Task: estimate the DFT-r2SCAN result for beta-Hf.
Answer: Drude plasma energy ħΩ_p 6.34 eV, rms Fermi velocity ⟨v_F²⟩^(1/2) 4.35 ×10⁵ m/s and ρλ 5.57 ×10⁻¹⁶ Ω m²

Q: What does DFT-r2SCAN give for YTi2Pt9 intermetallic in P4/mmm?
A: The Drude plasma energy ħΩ_p is 2.76 eV, the rms Fermi velocity ⟨v_F²⟩^(1/2) is 3.84 ×10⁵ m/s, the ρλ is 27.6 ×10⁻¹⁶ Ω m², the lowest Drude plasma frequency is 2.41 eV, the ωp,max is 2.92 eV and the best-axis ρλ is 25.3 ×10⁻¹⁶ Ω m².